- SrCa3Te2S2 (Cmmm): DFT-PBEsol longitudinal sound velocity vl (polycrystalline) 4.703 km/s, shear sound speed (polycrystalline) 2.765 km/s, Debye temperature ΘD from the average sound velocity 300.1 K
- BaSrMg4Au2Ag2 (Amm2): DFT-PBEsol longitudinal sound velocity vl (polycrystalline) 3.317 km/s, shear sound speed (polycrystalline) 1.612 km/s, Debye temperature ΘD from the average sound velocity 186.0 K
- Ni2PtAu9 (C2/m): DFT-PBEsol longitudinal sound velocity vl (polycrystalline) 3.587 km/s, shear sound speed (polycrystalline) 1.397 km/s, Debye temperature ΘD from the average sound velocity 187.8 K
- Ca4Au4As3P (Fmm2): DFT-PBEsol longitudinal sound velocity vl (polycrystalline) 3.785 km/s, shear sound speed (polycrystalline) 1.970 km/s, Debye temperature ΘD from the average sound velocity 235.1 K